Calculated properties

| Crystal | Space group | Method | Result |
|---|---|---|---|
| Cu2Ga2TeSe3 | C2 | r²SCAN+rVV10 | calculated Eg 0.6 eV |
| ScCoC2 | #129 | r²SCAN | G 115 GPa; Young's modulus E 293 GPa |